Q: What does rev-vdW-DF2 give for the dissociation of adsorbed Ni(CH3CH(CH2)NC(CH3)NCH(CH3)CH3) into adsorbed Ni and adsorbed CH3CH(CH2)NC(CH3)NCH(CH3)CH3 on Al/Ni-terminated NiAl(110) (remark: the saddle has no imaginary mode on a rigid slab)?
A: The r(Ni···N) of the scissile bond in the transition structure is 3.12 Å, the net Bader charge on the adsorbate in the activated complex is -1.88 e and the ΔE_ZPE‡ for the forward reaction is 0.00 eV.

Task: estimate the rev-vdW-DF2 result for the reaction Ni(dmap)2* → Ni(dmap)* + dmap* on Si-terminated NiSi2(111) (dmap: 1-dimethylamino-2-propoxide).
Answer: r(Ni···N) of the scissile bond in the transition structure 2.08 Å, absolute value of the transition-state imaginary frequency, frozen slab 50 cm⁻¹, net Bader charge on the adsorbate in the activated complex -0.33 e and ΔE_ZPE‡ for the forward reaction -0.05 eV